Q: What does r2SCAN-D4//ωB97X-D3(BJ) give for the gas-phase ion-pair formation e⁻ + NbCl4(NHMe) → NbCl4⁻ + NHMe⁺ (rearranged) + e⁻ (remark: not checked against measurements)?
A: The Eth (thermochemical, 0 K) is 6.38 eV.

Q: What does HSE06 give for the Tc(Si) defect in diamond cubic silicon (charge 0, spin 1/2, about D2d symmetry, nucleus: Si with 4 Si at 2.35 to 2.36 Å, 3.87 Å from the atom with the most spin, mean of 8 alike) (remark: the isotropic part lacks core polarization)?
A: The ²⁹Si principal hyperfine coupling constant (smallest in magnitude) is -2.09 MHz, the median-magnitude eigenvalue of A(²⁹Si) is -2.23 MHz and the largest-magnitude principal value of the ²⁹Si hyperfine tensor is -3.84 MHz.

Task: estimate the r2SCAN result for Si on Hf's site near the interface of HfO2 on Si(001) (4.1 Å into the amorphous HfO2 from interface 2, the lower (001) face of Si against HfO2, at a site bonded to 7 O) (remark: one site in one model; shallow levels aren't counted).
Answer: stable charge state throughout the Si band gap 0.00 e

Task: estimate the PBEsol ΔSCF on r2SCAN geometries result for the B(Si) defect in β-silicon nitride (charge -1, atom: N with 1 B at 1.62 Å and 2 Si at 1.72 Å, 1.6 Å from the defect) (remark: such values missed their lab check).
Answer: N 1s binding energy shift with respect to the corresponding site in the pristine bulk -0.97 eV and N 1s binding energy minus its site-averaged value in the defect-free lattice -0.88 eV

Q: What does r2SCAN+rVV10 give for CF2 adsorbed on a bare RuAl(110) slab (molecular adsorption, coverage 1.00 nm⁻²) (remark: this method missed its lab check; at best metastable, as a reacted form is lower in r2SCAN+rVV10)?
A: The binding energy to the surface (negative if bound) is -3.11 eV.

Q: What does r2SCAN give for a Ga atom (bonded to 4 O; 2.38 Å from the defect) at interstitial H (charge +1; as a hydroxyl; nearest metals Ga at 2.4 Å, Ga at 2.5 Å, In at 2.5 Å, In at 2.6 Å and Zn at 3.3 Å) in amorphous InGaZnO4 (remark: not checked against measurements; a learned potential made the glass; without the cell's charged background, about 0.2 eV higher per unit of positive charge; with the core hole its sign may differ)?
A: The ΔEB(Ga 1s, initial state) with respect to the pristine-film Ga average is 0.45 eV and the Ga 1s binding energy shift without final-state effects, relative to the same atom in the absence of the defect is 0.37 eV.

Q: What does transition-state theory on r2SCAN+rVV10 give for the reaction SiH4(g) + Cl* → H* + SiH3Cl(g) (exchange with a surface group; the two bonds swap partners) at a surface Si atom on Cl-covered Si(001)-2×1, with one P atom just under the site (2.36 nm² cell) (remark: not checked against measurements)?
A: The log10 r (r in s⁻¹ per free site), from the gas phase at 1 Torr and 400 °C is -8.1, the log10 r (r in s⁻¹ per free site), from the gas phase at 1 Torr and 600 °C is -5.5, the log10 r (r in s⁻¹ per free site), from the gas phase at 1 Torr and 800 °C is -3.8 and the log10 r (r in s⁻¹ per free site), from the gas phase at 1 Torr and 1000 °C is -2.6.

Task: estimate the r2SCAN+rVV10 result for t-Hf0.5Zr0.5O2:Co (P42/nmc) with 6.25% Co on the cation sublattice and 3.12% charge-compensating V_O on the O sublattice (fully relaxed, single Hf15Zr15Co2O62 SQS) (remark: not checked against measurements).
Answer: arithmetic mean of the Voigt and Reuss bulk moduli 199 GPa and shear modulus (Voigt–Reuss–Hill average) 71 GPa

Task: estimate the r2SCAN result for the As vacancy at the As core of the 30° Shockley partial in GaAs in F-43m (Burgers vector 1/6⟨112⟩, line along ⟨110⟩, glide plane (111), core structure: glide set, with its core atoms paired along the line, one defect per 16.0 Å of line) (remark: this method missed its lab check in Si; includes the potential of a charged line, which depends on the cell).
Answer: defect–dislocation interaction energy at EF = Eg/2 above the VBM, attraction counted as positive, charge -1 at the core and +1 in bulk 1.83 eV, defect–dislocation interaction energy at defect charge q = +1, with attraction counted as positive 1.15 eV and defect–dislocation interaction energy at defect charge q = -1, with attraction counted as positive 2.01 eV

Task: estimate the r2SCAN+rVV10//rev-vdW-DF2 result for the reaction Ru(Me-amd)(CO)* → Ru(Me-amd)* + CO* on Ru(0001) (Me-amd: N,N'-dimethylacetamidinate) (remark: this method puts whole depositions too far uphill).
Answer: reaction energy for separately adsorbed reactants and products 0.23 eV

Task: estimate the r2SCAN+rVV10//rev-vdW-DF2 result for MoHCp2 adsorbed on Mo(110) (remark: the same calculation in rev-vdW-DF2 missed its lab check).
Answer: formation energy (reference species: Mo(s), CH4(g), H2(g)) 8.74 eV

Q: What does r2SCAN give for Mg and Ti co-doped wurtzite AlN (4.17% and 4.17% of cation sites, respectively) (fully relaxed, single Al44Mg2Ti2N48 SQS)?
A: The √(C33^D/ρ) is 10.73 km/s.

Q: What does transition-state theory on HSE06-D3(BJ)//r2SCAN+rVV10 give for the reaction O-[C2H6ClSi]* + MoO2Cl2 → O-MoOCl2(O[C2H6ClSi])* at a full inhibitor layer of dichlorodimethylsilane (bound by SiMe2Cl2 + H* → SiC2H6Cl* + HCl; 2.8 per nm²), less one molecule per cell, on amorphous SiO2 surface with an OH density of 4.1 nm⁻² (supercell area 1.45 nm², p_gas = 10 Pa) (remark: not checked against measurements; an unconfirmed saddle; one patch of a glass that a learned potential made; the slab has a lower form; with estimated vibrations)?
A: The log10 k_fwd (k_fwd in s⁻¹, adsorbed reactant) at 400 °C is -3.0.

Task: estimate the B2GP-PLYP-D3(BJ)//ωB97X-D3(BJ) result for the gas-phase dissociative electron attachment e⁻ + SnMe3(iPr) → SnMe2(iPr) + CH3⁻ (remark: not checked against measurements).
Answer: Eth (thermochemical, 0 K) 2.96 eV

Q: What does HSE06 ΔSCF give for the mean line of the regular Si atoms inside the amorphous SiO2 in a stack of SiO2 on the (001) surface of relaxed Si0.5Ge0.5 (remark: one small model of the interface; the alloy is an ordered stand-in; the frozen core made Si's shifts 12% too large in test molecules; includes this model's interface dipole)?
A: The ΔBE(Si 2p) vs. the Si0.5Ge0.5 interior mean is 4.15 eV.

Task: estimate the HSE06 result for polar orthorhombic Hf0.5Zr0.5O2 (space group 29) with cation-site B at 6.25% and compensating O vacancies on 1.56% of the O sublattice (fully relaxed, single Hf15Zr15B2O63 SQS) (remark: not checked against measurements).
Answer: calculated Eg (counting any defect levels) 5.42 eV

Task: estimate the HSE06 band edges on the r2SCAN+rVV10 line-up result for (001)-oriented polar orthorhombic Hf0.5Zr0.5O2 (space group Pca2_1) between short-circuited (110)-oriented molybdenum electrodes (8-cation-plane ordered alloy film, ε_biaxial = +2%, Mo (bcc) strained to match, abrupt contacts, single-domain state, P vs. cubic fluorite) (remark: this method missed its lab check).
Answer: φBn at the interface where P points from the electrode into the film 1.97 eV, electron barrier Φe at the interface with positive bound polarization charge 1.86 eV, p-type SBH (polarization away from the interface) 3.76 eV and hole SBH at the interface on the head side of the polarization vector 3.87 eV

Task: estimate the optB88-vdW//rev-vdW-DF2 result for loss of one Cl atom from adsorbed SiCl3N(CH3)2 to the surface, forming SiCl2N(CH3)2* and Cl*, on Si-terminated TiSi2 (C54) (111) (remark: the same calculation in rev-vdW-DF2 missed its lab check).
Answer: intrinsic activation energy of the surface step, from the adsorbed reactant 0.88 eV and apparent activation energy relative to the gas-phase reactant 0.09 eV

Task: estimate the ωB97M-V/SMD//B3LYP-D4 with no outer waters result for aqueous [ZnF4]²⁻ (tetrahedral, singlet).
Answer: Zn charge in Knizia's intrinsic atomic orbital scheme 1.60 e and mean q_IAO per F ligand -0.90 e

Task: estimate the ωB97M-V/SMD//B3LYP-D4 with no outer waters result for the aqueous conversion of [Fe(NH2OH)(H2O)5]²⁺ (octahedral, quintet, ligand bound by 1 O on N, protonated at amine N) to [Fe(NH2OH)(H2O)4]²⁺ (trigonal bipyramidal, quintet, ligand bound by 1 O on N, protonated at amine N) (balanced by liquid water; ligand, in any protonation state: hydroxylamine) (remark: not checked against measurements).
Answer: ΔG° at 25 °C 13.0 kJ mol⁻¹

Q: What does binary-encounter-Bethe (BEB) theory on Hartree-Fock orbitals with an ωB97M-V threshold give for gaseous Si(OH)(OEt) (name: ethoxo(hydroxo)silicon) (remark: not checked against measurements)?
A: The total electron ionization cross section at 70 eV is 11.2 Å², the total electron ionization cross section at 100 eV is 11.1 Å², the total electron ionization cross section at 200 eV is 9.02 Å², the total electron ionization cross section at 500 eV is 5.39 Å² and the total electron ionization cross section at 1000 eV is 3.29 Å².

Task: estimate the r2SCAN result for an In atom (bonded to 6 O; 2.88 Å from the defect) at interstitial H (charge +1; as a hydroxyl; nearest metals In at 2.7 Å, In at 2.7 Å, In at 2.8 Å, In at 2.8 Å and In at 2.9 Å) in amorphous In-Ga-Zn oxide (In:Ga:Zn = 10:1:1) (remark: such values missed their lab check, which had only other elements; a learned potential made the glass).
Answer: quadrupole coupling constant C_Q of ¹¹⁵In -283 MHz and quadrupolar asymmetry 0.56

Task: estimate the r2SCAN result for indium phosphide (InP) in #216 (fully relaxed (111)[1-10] shear deformation).
Answer: shear component of the Cauchy stress at an imposed shear strain of 21% 4.53 GPa, shear component of the Cauchy stress at an imposed shear strain of 24.5% 4.92 GPa, shear component of the Cauchy stress at an imposed shear strain of 28% 5.23 GPa, shear component of the Cauchy stress at an imposed shear strain of 31.5% 5.41 GPa, shear component of the Cauchy stress at an imposed shear strain of 35% 5.40 GPa and shear component of the Cauchy stress at an imposed shear strain of 38.5% 5.10 GPa

Task: estimate the transition-state theory on rev-vdW-DF2//r2SCAN+rVV10 result for bis(ethylbenzene)molybdenum adsorbed on a full inhibitor layer of acetylacetone (enol) (bound by Hacac → C5H7O2* + ½ H2; 2.7 per nm²) on bare W(110) (1.48 nm² cell, gas at 10 Pa) (remark: not checked against measurements; with estimated vibrations).
Answer: lg θeq for molecular adsorption at 250 °C, with no reactions considered -9.1

Task: estimate the PBE0-D3(BJ)//ωB97X-D3(BJ) result for the gas-phase dissociation Ru(allyl)Cl(CO)3 → RuCl(CO)3 + allyl (remark: not checked against measurements).
Answer: BDE at 0 K 2.49 eV

Task: estimate the r2SCAN+rVV10 result for substrate-free 1L 2H-MoSe2 with one Pt adatom (remark: not checked against measurements).
Answer: neutral-state formation energy with face-centred cubic platinum as the reference phase 3.12 eV

Task: estimate the rev-vdW-DF2 with spin-orbit coupling result for monolayer GaS on a polar monolayer of CuInP2S6 (√3×√3 on 1×1 cells, rotated by 30°, the polar layer strained to fit, as the polar layer's dipole switches from away from GaS to toward it) (remark: not checked against measurements).
Answer: variation of the average electric potential at the GaS atomic positions, measured from the corresponding polar-layer average 0.490 V

Q: What does transition-state theory on r2SCAN+rVV10 (no better than guessing on published processes) give for the initial uptake of Si2H6 with no inhibitor on bare buckled-dimer Si(100)-p(2×2) vs a-Al2O3 (7.2 OH/nm²) (precursor supplied at 10 Pa) (remark: this method missed its lab check on sticking probabilities; first steps on ideal surfaces, not a film's selectivity; one patch of a glass that a learned potential made; the limits are for a further step that takes 1 s or no time; the slab has a lower form; this approach missed its lab check on selectivity)?
A: The lower-bound log10 uptake selectivity (rate on bare Si over rate on Al2O3) at 500 °C is 4.2, the lower-bound log10 uptake selectivity (rate on bare Si over rate on Al2O3) at 600 °C is 3.1, the upper limit of log10 selectivity (ratio of uptake rates) for bare Si over Al2O3 at 500 °C is 5.5 and the upper limit of log10 selectivity (ratio of uptake rates) for bare Si over Al2O3 at 600 °C is 4.9.

Task: estimate the transition-state theory on r2SCAN+rVV10 result for the reaction Ru(PhEt)(Et-chd) → Ru(PhEt)* + Et-chd* (Ru(PhEt)(Et-chd) = (1-ethyl-1,4-cyclohexadiene)(ethylbenzene)ruthenium) at a full inhibitor layer of trimethoxy(propyl)silane (bound by Si(nPr)(OMe)3 → SiC5H13O2* + CH3O*; 1.7 per nm²), less one molecule per cell, on bare TiN(100) (1.78 nm² cell, gas at 10 Pa) (remark: not checked against measurements; a by-product's leaving isn't counted; from a constrained structure, not a true saddle; the top may be a constrained point on the way into the layer; with estimated vibrations).
Answer: lg(r_net / s⁻¹) per site, competing pathways excluded, T = 150 °C -1.2, lg(r_net / s⁻¹) per site, competing pathways excluded, T = 250 °C -0.9 and lg(r_net / s⁻¹) per site, competing pathways excluded, T = 350 °C -0.7

Task: estimate the DD-PBE0 result for one N atom replacing one O atom in amorphous Ga-Zn oxide (Ga:Zn atomic ratio 1:1) (O site, d(Ga–O) = 1.84, 1.89 Å and d(Zn–O) = 1.91 Å in the defect-free cell) (remark: a learned potential made the glass; not checked against measurements, and a related check on crystals missed; one site in one model).
Answer: (+/-) charge transition level below the CBM 1.87 eV and (+/-) charge transition level above the VBM 2.56 eV

Q: What does r2SCAN+rVV10 give for the reaction Si-O + HBr → Si-Br + H-O of one molecule with one Si-O bond in glassy phosphosilicate network of composition Si32P4O74 with 0.125 P atoms per Si (at one 1.63 Å bond picked for a low product, with the attacked Si bonded to 4 O, and the leaving O to 2 Si at an angle of 137° to the bond, at the transition state) (remark: the glass is a bond-switching model)?
A: The attacked-Si Bader charge is 3.20 e, the Bader charge on the leaving O atom is -1.54 e, the Bader charge of the bromine from the molecule is -0.67 e and the net Bader charge on the transferring H is 0.66 e.

Task: estimate the ωB97M-V//ωB97X-D3(BJ) result for loss of Cl⁻ from gaseous CrO2Cl⁻ to give CrO2 (remark: not checked against measurements; the double hybrid and the other functionals disagree).
Answer: fragmentation energy at 0 K 3.51 eV